Calculated properties

Hf2Ni2GeSi3 (No. 6)
functional: SevenNet-l3i5 (machine-learned potential)
remark: doubtful: it relaxed to a cell whose proportions differ from the given one's by over 8%
min. optical phonon freq. at Γ (imag. as negative): 78.14 cm⁻¹

WSeO6 (No. 99)
functional: PET-OMAD-S (machine-learned potential)
min. optical phonon freq. at Γ (imag. as negative): -174.5 cm⁻¹

MgZn2O3 (P3m1), -2% biaxial strain in the (0001) plane
functional: DFT (PBEsol)
min. optical phonon freq. at Γ (imag. as negative): 51.26 cm⁻¹

Mg2SnGeO6 (No. 146), at 4 GPa
functional: SevenNet-0 (machine-learned potential)
min. optical phonon freq. at Γ (imag. as negative): 163.3 cm⁻¹

YGa2N3 (C2/c)
functional: PET-OMat-S (machine-learned potential)
min. optical phonon freq. at Γ (imag. as negative): -196.9 cm⁻¹

Ga2AlNAs2 (I-4m2)
functional: DFT (PBEsol)
min. optical phonon freq. at Γ (imag. as negative): 70.91 cm⁻¹

RuCo2MnNi4 (No. 115)
functional: PET-OMat-S (machine-learned potential)
min. optical phonon freq. at Γ (imag. as negative): 139.3 cm⁻¹

Ti2SnO6 (No. 21), on the lattice of Ti2GeO6
functional: DFT (PBE)
min. optical phonon freq. at Γ (imag. as negative): -130.0 cm⁻¹
one-third of the trace of the high-frequency dielectric tensor: 3.250

MgY4ScRh2 (No. 166)
functional: PET-OMat-S (machine-learned potential)
min. optical phonon freq. at Γ (imag. as negative): -36.64 cm⁻¹

SrGaGeH (No. 156), +2% biaxial strain in the (10-10) plane, other dimensions held
functional: r2SCAN meta-GGA
min. optical phonon freq. at Γ (imag. as negative): 105.0 cm⁻¹

K2PtC2 (No. 164), +4.5% biaxial strain in the (11-20) plane, other dimensions held
functional: DFT (PBEsol)
min. optical phonon freq. at Γ (imag. as negative): 49.78 cm⁻¹

AlH3 (R-3c), -2.4% biaxial strain in the (0001) plane, other dimensions held
functional: r2SCAN meta-GGA
min. optical phonon freq. at Γ (imag. as negative): 327.3 cm⁻¹

KSr2AsI2 (No. 187)
functional: DFT (PBE)
min. optical phonon freq. at Γ (imag. as negative): 39.94 cm⁻¹

BaSrTi2O6 (No. 123)
functional: DFT (PBEsol)
min. optical phonon freq. at Γ (imag. as negative): -122.8 cm⁻¹
one-third of the trace of the high-frequency dielectric tensor: 6.562
long-wavelength index of refraction (isotropic average): 2.562
birefringence Δn (n_e − n_o): 0.002
experimental value: Ba0.5Sr0.5TiO3 (alloy, Pm-3m): electronic permittivity = 5.72 (298 K, square of refractive index, film deposited at 40% OMR, refractive index squared); Ba0.5Sr0.5TiO3 (alloy, perovskite, Pm-3m): refractive index = 2.19 (film, at 850 nm, average over 800-900 nm, Swanepoel envelope)

TiSiO4 (No. 3)
functional: SevenNet-0+D3(BJ) (machine-learned potential)
min. optical phonon freq. at Γ (imag. as negative): 33.90 cm⁻¹

HfSnSe4, two-dimensional structure
functional: DFT (PBEsol)
min. optical phonon freq. at Γ (imag. as negative): 31.87 cm⁻¹

CsLuAg8Sb4 (No. 12)
functional: PET-OMAD-S (machine-learned potential)
min. optical phonon freq. at Γ (imag. as negative): 33.81 cm⁻¹

2H-AgCoO2 (P63/mmc), +2.25% biaxial strain in the (0001) plane
functional: SevenNet-0 (machine-learned potential)
min. optical phonon freq. at Γ (imag. as negative): 37.41 cm⁻¹

Sc2In2Al3N7 (No. 160)
functional: SevenNet-0 (machine-learned potential)
min. optical phonon freq. at Γ (imag. as negative): 64.00 cm⁻¹

wurtzite InN, +2.4% biaxial strain in the (0001) plane, other dimensions held
functional: PET-OMat-S (machine-learned potential)
min. optical phonon freq. at Γ (imag. as negative): 92.43 cm⁻¹

InGaAl2Se6 (No. 146)
functional: MACE-MPA-0+D3(BJ) (machine-learned potential)
min. optical phonon freq. at Γ (imag. as negative): 58.89 cm⁻¹

AuBr (No. 138)
functional: PBE+D3(BJ)
min. optical phonon freq. at Γ (imag. as negative): 21.18 cm⁻¹
one-third of the trace of the high-frequency dielectric tensor: 6.322
long-wavelength index of refraction (isotropic average): 2.514

GaCdInO4 (No. 160)
functional: SevenNet-0 (machine-learned potential)
min. optical phonon freq. at Γ (imag. as negative): 62.15 cm⁻¹

WMoS4, two-dimensional structure, +3.2% uniaxial strain along a shortest lattice vector, other dimensions held
functional: DFT (PBEsol)
min. optical phonon freq. at Γ (imag. as negative): 141.7 cm⁻¹